{"formula": "Cl2F6Os", "sg": "R-3", "xc": "optB88-vdW+SOC", "magnetic moment [μB/atom]": 0.2}
{"formula": "MnOY3", "sg": "P4/mbm", "xc": "PET-OMat-S (machine-learned potential)", "shear modulus (Hill average) [GPa]": 29.14, "Young's modulus (Hill average) [GPa]": 76.48, "elastic constant C11 [GPa]": 130.1, "elastic constant C12 [GPa]": 23.95, "elastic constant C13 [GPa]": 58.67, "elastic constant C33 [GPa]": 74.66}
{"formula": "AlIn4P4Sb", "sg": "Imm2", "case": "+1.5% equibiaxial strain in (001)", "xc": "DFT-PBEsol", "remark": "doubtful", "extinction coefficient at 589 nm": 0.794}
{"formula": "MgTe4Y2", "sg": "R-3m", "case": "fixed MgBi2Te4 cell", "xc": "HSE06+D3(BJ)", "calculated smallest direct gap [eV]": 2.600}
{"formula": "Al2Au2Sn", "sg": "P3m1", "xc": "DFT-PBEsol", "density of states within about 0.2 eV of the Fermi level [states/eV per atom]": 0.375}
{"formula": "HfMgO4Zn", "sg": "Cm", "xc": "DFT-PBEsol", "volume [Å³/atom]": 13}
{"formula": "Ni7Zn3", "sg": "C2/m", "case": "no spin", "xc": "DFT (LDA)", "density of states within about 0.4 eV of the Fermi level [states/eV per atom]": 1.189}
{"formula": "Fe2TiZn", "sg": "P4/mmm", "xc": "RPA@PBEsol", "remark": "doubtful: it includes the strain energy of another functional's geometry", "formation energy [eV/atom]": -0.1}